Simulation summary

crystal, space group, functional, computed electronic band gap [eV]
hexagonal Al3InS4, "P63/mmc, #194", an optimally tuned hybrid with spin-orbit coupling, 2.71